Simulation summary

- bare α-quartz SiO2(0001), closed by siloxane bridges, band of the rock of CH3 bonded to C (mixed with the C-C stretch of CH3 bonded to C; the highest in wavenumber of 4 such; 4 modes per cell) at the reacting site after the step Hf(NEtMe)4 → Hf(NEtMe)3* + NEtMe*, 1.4 nm² supercell: r2SCAN+rVV10 (remark: such values missed their lab check in r2SCAN+rVV10; the product may have lower forms) harmonic wavenumber (intensity-weighted mean) 1078 cm-1, harmonic wavenumber with D in place of H 896 cm-1
- clean Si(001)-2×1, band of the Si-H stretch of SiH bonded to three Si (one mode per cell) at the reacting site after the step Ge2H6(g) → Ge2H5* + H* (at neighbouring atoms of two dimers in one row (bare Si and bare Si)), 2.4 nm² cell: DFT (PBEsol) (remark: the product may have lower forms) harmonic wavenumber 2070 cm-1